monoclinic Ta₃Si₄Ge₂ [C2, monoclinic] by GGA-PBEsol -> average DOS within approximately ±0.2 eV of the Fermi level 0.382 states/eV per atom
SrCa3Mg4 [P4/mmm] by vdW-DF-cx -> average DOS within approximately ±0.2 eV of the Fermi level 0.838 states/eV per atom, G_Hill 15.53 GPa, E_Hill 38.35 GPa, stiffness matrix element C11 51.74 GPa, stiffness matrix element C12 2.06 GPa, stiffness matrix element C13 18.54 GPa
orthorhombic Mo-W-Cu-Rh compound MoWCu₂Rh₂ [Imm2, orthorhombic] by HSE -> average DOS within approximately ±0.2 eV of the Fermi level 0.711 states/eV per atom
Hf2RePt [P4/mmm] by DFT-LDA -> average DOS within approximately ±0.2 eV of the Fermi level 0.491 states/eV per atom, average electron speed at the Fermi level 5.162 10⁵ m/s
cubic Ga₄P₃N [Pm-3m, cubic] by BEEF-vdW (remark: doubtful) -> average DOS within approximately ±0.2 eV of the Fermi level 0.479 states/eV per atom
orthorhombic rhodium molybdenum oxide RhMoO₅ [Amm2, orthorhombic], pressurized to 2 GPa by LAK -> average DOS within approximately ±0.2 eV of the Fermi level 0.302 states/eV per atom
monoclinic Ru-Al compound Ru₇Al₃ [C2/m, monoclinic], pressurized to 2 GPa by GGA-PBEsol -> average DOS within approximately ±0.2 eV of the Fermi level 0.770 states/eV per atom
Zr2PbP [P63/mmc] by BLYP (remark: doubtful: the average over energy may be far from the value at the Fermi level itself, and can even change the other way) -> average DOS within approximately ±0.2 eV of the Fermi level 0.758 states/eV per atom
CrMnCo4Al2 [R-3m] by GGA-PBEsol -> average DOS within approximately ±0.2 eV of the Fermi level 0.786 states/eV per atom, spin polarization ratio near the Fermi energy 98.30 %, maximum spin magnetic moment on a single atom 2.739 Bohr magnetons
CoPd2 [Immm], +2.25% biaxial strain in the (001) plane, other dimensions held by GGA-PBEsol -> average DOS within approximately ±0.2 eV of the Fermi level 1.012 states/eV per atom, average electron speed at the Fermi level 3.129 10⁵ m/s, spin polarization ratio near the Fermi energy -72.78 %, maximum spin magnetic moment on a single atom 2.057 Bohr magnetons, E_MCA (positive: easy axis, negative: easy plane) 0.042 meV per atom, magnetocrystalline anisotropy constant K (K > 0 for an easy axis) 0.486 MJ/m³
θ-Al₂Cu, (100)-plane biaxial strain: +2.4%, cell clamped out of plane by GGA-PBEsol -> average DOS within approximately ±0.2 eV of the Fermi level 0.357 states/eV per atom, elastic strain energy 12.60 meV per atom, avg. in-plane stress (+ = tension) 5.401 GPa
rhombohedral tantalum vanadium nitride TaV₂N₃ [R32, rhombohedral] by TM -> average DOS within approximately ±0.2 eV of the Fermi level 0.083 states/eV per atom
tetragonal Mn-Pd-Co compound MnPd₂Co [I4/mmm, tetragonal] by HSE -> average DOS within approximately ±0.2 eV of the Fermi level 0.374 states/eV per atom, spin polarization ratio near the Fermi energy -43.42 %, maximum spin magnetic moment on a single atom 4.239 Bohr magnetons
trigonal Ta-Pd-Ni-Al compound Ta₂PdNi₃Al₂ [P3m1, trigonal] by r²SCAN (remark: doubtful: the average over energy may be far from the value at the Fermi level itself, and can even change the other way) -> average DOS within approximately ±0.2 eV of the Fermi level 0.501 states/eV per atom
tetragonal Y-Li-In compound Y₅LiIn₄ [P4/mmm, tetragonal], uniaxial strain ∥ [100]: +0.8% by r²SCAN -> average DOS within approximately ±0.2 eV of the Fermi level 0.662 states/eV per atom, elastic strain energy 0.211 meV per atom, applied uniaxial stress (σ > 0 for tension) 0.201 GPa
orthorhombic Mg-Ga-Sn compound Mg₃GaSn₄ [Pmmm, orthorhombic], (001) plane strained biaxially by -1% by GGA-PBEsol -> average DOS within approximately ±0.2 eV of the Fermi level 0.434 states/eV per atom, elastic strain energy 1.548 meV per atom, avg. in-plane stress (+ = tension) -0.756 GPa